First-principles data

With PET-OMat-S (machine-learned potential), we obtain for O4 Se2 Ti3 (C2) (-1.5% biaxial strain in the (001) plane) an elastic strain energy of 1.383 meV/atom and a mean in-plane stress σ∥ (positive = tensile) of -0.584 GPa.

With r2SCAN, we obtain for Mg1 O6 Zn5 (P3m1) (+2% uniaxial strain along [1-100], other dimensions held) an elastic strain energy of 2.832 meV/atom and a uniaxial stress (+ tensile, − compressive) of 4.071 GPa.

Calculations on platinum dialuminide (PtAl2) (I4/mmm) (-2% biaxial strain in the (001) plane) with EAM (force field) yield an elastic strain energy of 4.657 meV/atom and a mean in-plane stress σ∥ (positive = tensile) of -2.268 GPa.

With PBEsol, we obtain for lithium calcium silicate (Li2CaSiO4) (P3121) (+2.4% uniaxial strain along [0001], other dimensions held) an elastic strain energy of 3.271 meV/atom and a uniaxial stress (+ tensile, − compressive) of 4.516 GPa.

With optB88-vdW, we obtain for ordered TlCl0.5I0.5 (Amm2) (-2.4% biaxial strain in the (001) plane) an elastic strain energy of 7.245 meV/atom and a mean in-plane stress σ∥ (positive = tensile) of -1.407 GPa.

Calculations on AuCu5I6 (P3m1) (+2% biaxial strain in the (11-20) plane, other dimensions held) with PBEsol (remark: doubtful) yield an elastic strain energy of 6.899 meV/atom.

Calculations on ordered Cd0.625Hg0.375S0.875Se0.125 (R3m) (+1.5% uniaxial strain along [0001]) with LDA yield an elastic strain energy of 1.101 meV/atom and a uniaxial stress (+ tensile, − compressive) of 0.958 GPa.

With r2SCAN, we obtain for Mg3 Se1 Te2 (Imm2) (+2.25% biaxial strain in the (010) plane, other dimensions held) an elastic strain energy of 8.853 meV/atom and a mean in-plane stress σ∥ (positive = tensile) of 1.962 GPa.

Calculations on Mn1 Pb2 S3 (C2/m) (-0.8% biaxial strain in the (100) plane) with MACE-MPA-0 (machine-learned potential) yield an elastic strain energy of 0.587 meV/atom and a mean in-plane stress σ∥ (positive = tensile) of -0.500 GPa.

With rev-vdW-DF2, we obtain for 2H-MoTe2 (P63/mmc) (+3% biaxial strain in the (0001) plane) an elastic strain energy of 19.81 meV/atom and a mean in-plane stress σ∥ (positive = tensile) of 4.073 GPa.

With r2SCAN, we obtain for ordered SrHf0.5Ti0.5O3 (Pmm2) (+3% biaxial strain in the (010) plane, other dimensions held) an elastic strain energy of 23.81 meV/atom and a mean in-plane stress σ∥ (positive = tensile) of 9.197 GPa.

With GFN1-xTB (tight binding), we obtain for Si5 Sn1 (P3m1) (+1% biaxial strain in the (0001) plane, other dimensions held) an elastic strain energy of 2.443 meV/atom and a mean in-plane stress σ∥ (positive = tensile) of 1.642 GPa.

With PET-OMat-S (machine-learned potential), we obtain for WTiO4 (Cmmm) (-2.4% uniaxial strain along [001]) (remark: doubtful: it relaxed to a cell whose proportions differ from the given one's by over 8%) an elastic strain energy of 4.033 meV/atom and a uniaxial stress (+ tensile, − compressive) of -4.857 GPa.

With PBE, we obtain for yttrium orthoaluminate (YAlO3) (R-3c) (+2.25% biaxial strain in the (0001) plane) an elastic strain energy of 14.79 meV/atom and a mean in-plane stress σ∥ (positive = tensile) of 9.679 GPa.

Calculations on ordered In0.5Ga0.5N (P-4m2) (+2% uniaxial strain along [110]) with PET-OMAD-S (machine-learned potential) yield an elastic strain energy of 2.001 meV/atom and a uniaxial stress (+ tensile, − compressive) of 2.445 GPa.

Calculations on CaCu5-type LaCo5 (+2% biaxial strain in the (0001) plane, other dimensions held) with SevenNet-l3i5 (machine-learned potential) yield an elastic strain energy of 8.727 meV/atom and a mean in-plane stress σ∥ (positive = tensile) of 4.624 GPa.

Calculations on ordered Hg0.5Zn0.5S (P63mc) (+0.8% uniaxial strain along [11-20]) with Stillinger-Weber (force field) yield an elastic strain energy of 0.382 meV/atom and a uniaxial stress (+ tensile, − compressive) of 0.685 GPa.

With PBE, we obtain for rock-salt barium sulphide (Fm-3m) (+2% uniaxial strain along [001], other dimensions held) an elastic strain energy of 3.411 meV/atom and a uniaxial stress (+ tensile, − compressive) of 1.597 GPa.

Calculations on HfGeO4 (Cmmm) (+3% biaxial strain in the (001) plane) with SevenNet-l3i5 (machine-learned potential) yield an elastic strain energy of 20.59 meV/atom and a mean in-plane stress σ∥ (positive = tensile) of 9.273 GPa.

With PBE, we obtain for β-yttrium pyrosilicate (+1.5% uniaxial strain along [010], other dimensions held) an elastic strain energy of 1.820 meV/atom and a uniaxial stress (+ tensile, − compressive) of 2.888 GPa.

Calculations on Ba2FeNbO6 (P4/mmm) (+3% biaxial strain in the (001) plane, other dimensions held) with CHGNet 0.3.0 (machine-learned potential) yield an elastic strain energy of 25.20 meV/atom and a mean in-plane stress σ∥ (positive = tensile) of 9.114 GPa.

Calculations on As2 In4 N1 P1 (Cm) (+0.8% biaxial strain in the (001) plane) with PET-OMAD-S (machine-learned potential) yield an elastic strain energy of 0.921 meV/atom and a mean in-plane stress σ∥ (positive = tensile) of 0.783 GPa.

Calculations on Pt5 Si1 Tl1 (P4/mmm) (+2.25% biaxial strain in the (001) plane) with SevenNet-0 (machine-learned potential) yield an elastic strain energy of 8.198 meV/atom and a mean in-plane stress σ∥ (positive = tensile) of 3.374 GPa.

With PBEsol, we obtain for As3 In6 P2 Sb1 (P31m) (-2% uniaxial strain along [0001]) an elastic strain energy of 3.299 meV/atom and a uniaxial stress (+ tensile, − compressive) of -1.878 GPa.

Calculations on a sheet of Mo2SSe3 (-3% uniaxial strain along a shortest lattice vector) with PBE yield an elastic strain energy of 10.32 meV/atom and a uniaxial stress (tension positive) of -3.656 N/m.

With PBE, we obtain for copper barium tin selenide (BaCu2SnSe4) (Ama2) (-2.4% biaxial strain in the (100) plane, other dimensions held) an elastic strain energy of 7.917 meV/atom.

With LDA, we obtain for scandium aluminate (ScAlO3) (R32) (-0.75% biaxial strain in the (10-10) plane) an elastic strain energy of 1.305 meV/atom and a mean in-plane stress σ∥ (positive = tensile) of -2.884 GPa.

With PET-OMat-S (machine-learned potential), we obtain for ordered YSc2.5In0.5N4 (Cmmm) (+1.5% shear strain between [010] and [001]) an elastic strain energy of 1.136 meV/atom and a shear stress τ of 1.921 GPa.

With r2SCAN, we obtain for ordered Hf0.5Zr0.5O2 (Pc) (-0.5% biaxial strain in the (010) plane) an elastic strain energy of 0.446 meV/atom and a mean in-plane stress σ∥ (positive = tensile) of -1.226 GPa.

With PET-OMAD-S (machine-learned potential), we obtain for Ag1 Cd1 O4 P1 (Cmcm) (-1% biaxial strain in the (001) plane) an elastic strain energy of 1.185 meV/atom and a mean in-plane stress σ∥ (positive = tensile) of -1.513 GPa.

Calculations on Sr2ZrTiO6 (I4/m) (-1.5% uniaxial strain along [110]) with r2SCAN yield an elastic strain energy of 2.649 meV/atom and a uniaxial stress (+ tensile, − compressive) of -4.181 GPa.

With PBEsol, we obtain for ScIn2YN4 (P3m1) (-3% biaxial strain in the (11-20) plane) an elastic strain energy of 10.70 meV/atom and a mean in-plane stress σ∥ (positive = tensile) of -3.232 GPa.